When a single Mn adatom on Fe(100) is calculated with RPBE (remark: functionals disagree on its spin), the distance to the nearest Fe atom (at the easiest hop's saddle) is 2.27 Å, the height above the clean surface's outermost atom (at the easiest hop's saddle) is 1.23 Å, the Bader charge (at the easiest hop's saddle) is 0.25 e and the magnitude of its Hirshfeld spin moment (at the easiest hop's saddle) is 4.06 μB.